| Crystal | Space group | Case | Functional | Remark | Result |
|---|---|---|---|---|---|
| aluminum nitride | - | carbon in an interstitial position ($\mathrm{C_{i}}$), charge +3, spin 1/2, about C3v symmetry, nucleus: N with 4 Al at 1.83 to 1.91 Å, 3.41 Å from the atom with the most spin, mean of 3 alike | DFT-HSE06 | this charge is never the stable one; a lower, rearranged state exists | ¹⁴N Fermi contact hyperfine constant 2.02 MHz; nitrogen-14 anisotropic hyperfine parameter (A∥ − a)/2 0.40 MHz; ¹⁴N NQCC 0.15 MHz; EFG asymmetry (V$_{xx}$ − V$_{yy}$)/V$_{zz}$ 0.67; spin density integrated over the atom's Voronoi cell 0.006 electrons; net s-electron spin within the atom's projector augmented-wave sphere 0.001 electrons |
| BN | F-43m | interstitial N, charge +1, spin 1, about D2d symmetry, nucleus: N with 1 N at 1.24 Å and 2 B at 1.49 Å, part of the defect and with the most spin, mean of 2 alike | DFT-HSE06 | - | ¹⁴N Fermi contact hyperfine constant 13.1 MHz; nitrogen-14 anisotropic hyperfine parameter (A∥ − a)/2 18.7 MHz; ¹⁴N NQCC -1.55 MHz; EFG asymmetry (V$_{xx}$ − V$_{yy}$)/V$_{zz}$ 0.56; spin density integrated over the atom's Voronoi cell 0.738 electrons; net s-electron spin within the atom's projector augmented-wave sphere 0.019 electrons |
| beta-silicon nitride | P6$_{3}$/m | silicon-on-nitrogen antisite ($\mathrm{Si_{N}}$), charge 0, spin 1/2, on the N site with 3 Si at a mean 1.73 Å, about C3h symmetry, nucleus: N with 3 Si at 1.71 to 1.74 Å, 3.04 Å from the atom with the most spin, mean of 6 alike | DD-PBE0 on HSE06 geometries | this charge is never the stable one | ¹⁴N Fermi contact hyperfine constant 5.05 MHz; nitrogen-14 anisotropic hyperfine parameter (A∥ − a)/2 0.78 MHz; ¹⁴N NQCC -2.17 MHz; spin density integrated over the atom's Voronoi cell 0.016 electrons |
| disilicon dinitride oxide | Cmc2$_{1}$ | hydrogen-vacancy pair ($\mathrm{H_{i}}$–$\mathrm{Vac_{N}}$), charge +1, spin 1/2, about C1 symmetry, nucleus: N with 3 Si at 1.70 to 1.73 Å, 3.17 Å from the atom with the most spin | PBEsol on HSE06 geometries | this charge is never the stable one | ¹⁴N Fermi contact hyperfine constant 15.2 MHz; nitrogen-14 anisotropic hyperfine parameter (A∥ − a)/2 2.69 MHz; ¹⁴N NQCC -2.06 MHz; spin density integrated over the atom's Voronoi cell 0.055 electrons |
| gallium nitride | - | fluorine-for-nitrogen substitution ($\mathrm{F_{N}}$), charge +1, spin 1/2, about Cs symmetry, nucleus: N with 4 Ga at 1.94 to 1.95 Å, 1.95 Å from the atom with the most spin, mean of 2 alike | r2SCAN on HSE06 geometries | this charge is never the stable one; in a test radical the isotropic part was over 25% off the all-electron value | ¹⁴N Fermi contact hyperfine constant 26.0 MHz; nitrogen-14 anisotropic hyperfine parameter (A∥ − a)/2 2.74 MHz |
| bixbyite indium(III) oxide | Ia-3 | nitrogen in an interstitial position ($\mathrm{N_{i}}$), charge +1, spin 1, about C1 symmetry, nucleus: N with 1 O at 1.25 Å and 3 In at 2.25 to 2.42 Å, part of the defect and with the most spin | PBEsol on HSE06 geometries | - | ¹⁴N Fermi contact hyperfine constant 11.3 MHz; nitrogen-14 anisotropic hyperfine parameter (A∥ − a)/2 -14.2 MHz; ¹⁴N NQCC 1.90 MHz; spin density integrated over the atom's Voronoi cell 1.025 electrons |
| baddeleyite (zirconium dioxide) | - | nitrogen-for-oxygen substitution ($\mathrm{N_{O}}$), charge 0, spin 1/2, on the O site with 3 Zr at a mean 2.09 Å, about C1 symmetry, nucleus: N with 3 Zr at 2.12 to 2.20 Å, part of the defect and with the most spin | r2SCAN on HSE06 geometries | this charge is never the stable one; in a test radical the isotropic part was over 25% off the all-electron value | ¹⁴N Fermi contact hyperfine constant 39.2 MHz; nitrogen-14 anisotropic hyperfine parameter (A∥ − a)/2 35.8 MHz |